Simulation summary

amorphous InGaZnO4 with a low mass density of 5.24 g cm⁻³, O atom (neighbours Ga at 1.84 Å (which has 3 O), Ga at 1.85 Å (4 O), Zn at 2.13 Å (4 O); 3.32 Å from the defect) at an O vacancy (charge +1; the missing O was bonded to 2 Ga and 1 Zn; nearest metals Ga at 1.8 Å, Zn at 2.1 Å, Ga at 2.7 Å, Zn at 3.1 Å and Zn at 3.6 Å)
functional: HSE06 on r2SCAN geometries
remark: a learned potential made the glass; this form is never the stable one in HSE06
s-channel spin population in the atom's projector augmented-wave sphere: 0.005 electrons
spin-up minus spin-down p occupancy of the atom's PAW sphere: 0.049 electrons